Computed values

Crystal  Symmetry  Functional  Elastic constant C11 [GPa]  Elastic constant C12 [GPa]  Elastic constant C13 [GPa]  Elastic constant C22 [GPa]  Elastic constant C23 [GPa]  Elastic constant C33 [GPa]
Ta5Mo3 intermetallic  No. 10  DFT-r2SCAN  347  164  171  324  214  287